{"formula": "Mg3NP", "sg": "No. 62", "case": "neutral P on the N site (P(N)), 40-atom cell", "xc": "GGA-PBE", "average outward relaxation of the first-neighbor shell around the defect [Å]": 0.219, "largest atomic shift in the host crystal [Å]": 0.327}